the reaction Mo(C2H4)I3* → MoI3* + C2H4* on Mo(110) by harmonic transition-state theory on r²SCAN+rVV10//rev-vdW-DF2 (remark: the same calculation in rev-vdW-DF2 missed its lab check on barriers; a bond is so stretched that an adsorbate may be little more than its pieces; the barrier may be far too high, as the path may not begin at the reactant's lowest pose; only an estimate, as no saddle converged) → log₁₀(k_−1/s⁻¹), reverse step, per site with θ = 1 for each reacting adsorbate, T = 300 °C 4.2